With r²SCAN+SOC, we obtain for conduction electrons in tetragonal Ag2AsCuSe4 (I-4) (remark: The undoped crystal's own electrons and holes change the coefficient by 10 μV/K or more up to 10¹⁹ per cm³ at 300 K, up to 10²⁰ at 600 K and up to 10²⁰ at 900 K, and the second set's often at heavier doping and lower temperature too. Those values hang on the gap, and on giving electrons and holes the same relaxation time. r2SCAN can close a real gap. HSE06 gives these bands a gap of 0.41 eV) a Seebeck coefficient (1e+18 cm⁻³ doping, 300 K) of -71 uV/K, a Seebeck coefficient (1e+19 cm⁻³ doping, 300 K) of -133 uV/K, a Seebeck coefficient (1e+20 cm⁻³ doping, 300 K) of -83 uV/K and a Seebeck coefficient (1e+21 cm⁻³ doping, 300 K) of -31 uV/K.